DFT results

compound; symmetry; system; method; remark; result
hafnium molybdenum silicide (Hf2Mo3Si); P63/mmc; -; PBEsol+SOC; -; DOS near EF (about ±0.4 eV) 0.714 states/eV per atom
La6IrCo intermetallic; P-1; -; HSE06; -; DOS near EF (about ±0.4 eV) 0.825 states/eV per atom
Pt2Au; I4/mmm; (100) surface, 5.6 Å film; v2-sregTM; -; vacuum work function 5.3 eV
francium thallium rhodium fluoride (Fr2TlRhF6); Fm-3m; -; HSE06; -; E_f -2.3 eV/atom
β-distrontium silicate; -; Hf dopant on a Sr site (8-fold site), 1-in-8 replacement; SCAN+rVV10; doubtful: it includes the strain energy of another functional's geometry; substitutional energy 4.8 eV
rock salt lutetium monosulfide; Fm-3m; -; vdW-DF-cx; -; "DOS near EF (about ±0.4 eV) 0.378 states/eV per atom; modulus of rigidity (Hill average) 48.40 GPa; aggregate Young's modulus Y (VRH) 126.8 GPa; elastic modulus C11 294.4 GPa; elastic modulus C12 19.86 GPa; elastic modulus C44 19.75 GPa"
HgSbP (11-20); P3m1; film thickness 9.6 Å; PBEsol+D3; -; E_vac − E_VBM 4.3 eV
barium bismuth oxide (BaBi2O4); R-3m; -; SevenNet-0+D3(BJ) (machine-learned potential); -; wavenumber of the lowest-lying optical phonon at the Brillouin zone centre (negative if imaginary) 37.27 cm-1
ScTiPd2 intermetallic; P4/mmm; (110)-oriented surface, film thickness 8.9 Å; LDA; doubtful: it includes the strain energy of another functional's geometry; surface formation energy 1.6 J/m²
La3P2; R-3m; -; HSE06; -; DOS near EF (about ±0.2 eV) 0.750 states/eV per atom
Ti6CO2; P-31m; N dopant on an O site, 1-in-6 replacement; LAK; doubtful: it includes the strain energy of another functional's geometry; substitutional energy 1.9 eV
BeCdGe2As4; I-4; neutral Ge antisite on the As site, 32 atoms/cell; r2SCAN; -; "computed widest gap in the density of states around EF 0.340 eV; computed gap between the highest occupied and lowest unoccupied levels 0.000 eV"
Sc2PdAu; P4/mmm; (110) surface, 9.4 Å film; HSE06; -; vacuum work function 3.5 eV
Na6CdGe2; C2/m; (010) surface, 5.2 Å film; HSE06; -; DOS near EF (about ±0.2 eV) 0.178 states/eV per atom
TaMo3C2N2 (11-20); P-6m2; film thickness 4.3 Å; HSE06; doubtful: it includes the strain energy of another functional's geometry; surface formation energy 3.3 J/m²
TaSn3SSe7; Pm; neutral O interstitial, 24-atom supercell, referenced to the pure elements; r2SCAN+D3(BJ)-ATM; -; formation energy -1.2 eV